α-Al2O3 in R-3c, As on O's site, charge +5, As relaxed off the site, like an interstitial beside a vacancy by DFT (PBEsol) (remark: its small supercell probably lowers the symmetry; rough, as an atom is too loosely held to be harmonic) → As–O stretching force constant for the 2 nearest O atoms among the neighbors of As and of its initial site 25.0 eV/Å², As–Al stretching force constant for the 2 nearest Al atoms among the neighbors of As and of its initial site 3.0 eV/Å², As–Al bond-stretching force constant (3rd closest Al atom among the neighbours of As and of its original site) 4.0 eV/Å², As–Al bond-stretching force constant (4th closest Al atom among the neighbours of As and of its original site) 3.9 eV/Å²